Calculated properties

crystal  space group  system  method  remark  result
tetragonal Zn3Al2Sn3N8  P-4, tetragonal  neutral Al vacancy (V_Al) (site 2 of 2), 32-atom cell  r²SCAN+D3(BJ)  doubtful: the cell, or its vacuum, may be too small for this result  calculated widest DOS gap near the Fermi level EF 0.601 eV; calculated energy separation between the highest filled and lowest empty states 0.000 eV
orthorhombic HfTiZrNi4Si4  Imm2, orthorhombic  -  PBEsol+DMFT  -  calculated VBM–CBM gap 0.00 eV
trigonal MgTlO6I  P312, trigonal  (11-20) face, 5.2 Å film  HSE06  -  IP 8.49 eV
VFe2Zn3  P4/mmm  -  LDA  -  magnetic moment 0.77 μB/atom
cubic BaSrZrTiO6  F-43m, cubic  -  PBEsol+U  -  electron effective mass 0.57 mₑ
Sc3PdAg3O8  C2/m  neutral O vacancy (next to 1 Ag, 1 Pd and 2 Sc), 30-atom cell  evGW0@r²SCAN  -  calculated widest DOS gap near the Fermi level EF 2.368 eV; calculated energy separation between the highest filled and lowest empty states 2.368 eV
monoclinic CaMg3Ti4O12  Pm, monoclinic  -  PBEsol  -  calculated VBM–CBM gap 2.60 eV
cubic Sc2Rh6B  Fm-3m, cubic  -  HSE06  -  calculated VBM–CBM gap 0.00 eV